DFT results

* FeCoNi2 (space group Pmm2, #25), under uniaxial strain of +1% in the [001] direction, other dimensions fixed: LDA N(E) within ~0.2 eV of E_F 1.099 states/eV per atom, average Fermi velocity 2.504 10⁵ m/s, spin polarization near the Fermi level -66.39 %, maximum site-projected spin moment 2.589 μB, E_strain 1.309 meV atom⁻¹, uniaxial tensile stress (negative in compression) 4.201 GPa